Calculated properties

At the r2SCAN level, LaIr2Ge2 in P4/nmm shows an enthalpy of formation of -0.87 eV per atom.

According to PBEsol, HfTi<sub>2</sub> in P6/mmm has an enthalpy of formation of -0.01 eV per atom.

According to r2SCAN, Sr2Bi2O2S3 in C2/m has an enthalpy of formation of -1.72 eV per atom.

According to r²SCAN+rVV10, GeSc<sub>5</sub>Te<sub>5</sub> in C2/m has an enthalpy of formation of -1.35 eV per atom.

According to r²SCAN+rVV10, CsFI<sub>2</sub> in P4/mmm has an enthalpy of formation of -1.48 eV per atom.

At the r2SCAN level, AgAl<sub>6</sub>La in P4/mmm shows an enthalpy of formation of -0.26 eV per atom.

According to r²SCAN+U, MnGaGeO5 in Pnnm has an enthalpy of formation of -2.04 eV per atom.

At the r²SCAN+rVV10 level, Sr2Si5N8 in Pmn21 shows an enthalpy of formation of -1.46 eV per atom.